Computed values

| Formula | Space group | Method | Result |
|---|---|---|---|
| Ca3MnSnTe2 | P4/nmm, #129 | r2SCAN | density 4.42 g/cm³; energy above competing phases 12 meV/atom; cohesive energy 3.79 eV/atom |
| ZnGe2As2 | I4_1/amd, #141 | r2SCAN | density 5.27 g/cm³; energy above competing phases 30 meV/atom; cohesive energy 3.15 eV/atom; states at Fermi level 0.04 per eV per atom |
| Li2NiFe3F12 | P321 | r2SCAN+U | density 3.93 g/cm³; energy above competing phases 10 meV/atom |
| K4SrU3O12 | Im-3m, #229 | r2SCAN+rVV10 | density 5.86 g/cm³; energy above competing phases -6 meV/atom; cohesive energy 5.96 eV/atom |